Computed values

r2SCAN run on Ti4Co5Ag (space group P4/mmm), (101) surface, 11.7 Å film (remark: doubtful) finished: E_vac − EF = 3.64 eV
HISS run on tetragonal AlCuNb (space group #107) finished: computed band-gap energy = 0.00 eV
optPBE-vdW run on (100) orthorhombic ordered Cd0.5Zn0.5O surface (space group #33), 11.8 Å film (remark: doubtful: it includes the strain energy of another functional's geometry) finished: surface energy γ = 0.99 J m-2
HISS run on orthorhombic ordered CaZn2In0.5Ga1.5 (space group #21), Li dopant on a Zn site (LiZn) (site 1 of 3), 1 in 12 finished: DOS within ~0.4 eV of EF = 0.302 states/eV per atom